At the r2SCAN level, the (20-21) surface of Zr3N [P63/mmc] shows a surface energy γ of 1.85 J/m².
According to r2SCAN, a (211) slab of HoPd₃S₄ [#223] has a surface energy γ of 0.80 J/m².
At the r2SCAN+rVV10 level, the (10-14) surface of rhombohedral LaAlO3 [R-3c] shows a surface energy γ of 1.78 J/m².
At the r2SCAN level, a (112) slab of Th₂Al [#140] shows a surface energy γ of 1.30 J/m².